Simulation summary

r2SCAN gives a Zn atom (bonded to 4 O; 3.43 Å from the defect) at an O vacancy (charge +2; the missing O was bonded to 2 In and 1 Ga; nearest metals In at 2.5 Å, In at 2.6 Å, Ga at 2.6 Å, Ga at 3.2 Å and Zn at 3.2 Å) in amorphous InGaZnO4 quenched at 3 K/ps (remark: not checked against measurements; a learned potential made the glass; without the cell's charged background, about 0.2 eV higher per unit of positive charge; with the core hole its sign may differ) an initial-state chemical shift of the Zn 1s binding energy from its mean in the defect-free film of -0.08 eV and a Zn 1s binding energy shift in the initial-state approximation, relative to the same atom without the defect of -0.04 eV.